Simulation summary

We ran RPBE ΔSCF on r2SCAN+rVV10 geometries on a surface Ru atom (bonded to 9 Ru, and to Si of the adsorbate; level with the adsorbate-free surface's top heavy atom) beside the adsorbed product of the step SiCl4 → SiCl3* + Cl* on pristine ruthenium (0001) substrate (adsorbate coverage of 0.99 per nm²) (remark: its lab check passed, but had no case like this; the product may have lower forms) and found that its binding energy of the Ru 3d5/2 photoemission line (zero at the Fermi level, calibrated using one measured line) is 279.69 eV and its Ru 3d5/2 core-level shift with respect to the substrate line is -0.30 eV. When a Ru atom (in a molecule with no bond to the surface; bonded to 10 C) of intact adsorbed (2,4-dimethylpentadienyl)(ethylcyclopentadienyl)ruthenium on hydroxyl-terminated α-Al2O3(0001) at a bridging OH coverage of 15.3 nm⁻² (adsorbate coverage of 0.73 per nm²) is calculated with PBEsol ΔSCF on r2SCAN+rVV10 geometries (remark: its lab check passed, but had no case like this; its calibration, in a metal, may not carry over; less sure for a transition metal in a compound), the Ru 3d5/2 core-level binding energy (CLBE, from the surface's pre-adsorption vacuum level, aligned to one measured peak) is 284.69 eV. When a Ru atom (bonded to 4 O, and to As of the surface) of intact adsorbed RuO4 on clean GaAs(110) (adsorbate coverage of 0.74 per nm²) is calculated with r2SCAN ΔSCF on r2SCAN+rVV10 geometries (remark: its lab check passed, but had no case like this; partly dissociated, with a bond stretched by over 18%; its calibration, in a metal, may not carry over; a bond of the surface opens; less sure, as electrons probably drifted into a level that the hole pulls down; functionals disagree widely; less sure for a transition metal in a compound), the Ru 3d5/2 core-level binding energy (CLBE, from the surface's pre-adsorption vacuum level, aligned to one measured peak) is 288.38 eV.